{"compound": "Sr₄PbTe₃Se₂", "space_group": "Cm, #8", "method": "r2SCAN+rVV10", "remark": "doubtful: it includes the strain energy of another functional's geometry", "enthalpy of mixing ΔH_mix from the I4/m end members Sr₄PbSe₅ and Sr₄PbTe₅ [meV per atom]": 19.47}